First-principles data

Compound	Space group	Theory	Result
CoZnAs	No. 129	r²SCAN	number of electrons in occupied 4p states per As atom 4.1; EF-referenced center of mass of the occupied As 4p partial DOS -4.48 eV
TlCrTeO₆	No. 163	r²SCAN	number of electrons in occupied 5s states per Te atom 0.7; occupied Te 5s band center relative to the valence band maximum -10.45 eV; number of electrons in occupied 5p states per Te atom 1.3; occupied Te 5p band center relative to the valence band maximum -6.42 eV; number of electrons in occupied 2p states per O atom 5.0; occupied O 2p band center relative to the valence band maximum -3.73 eV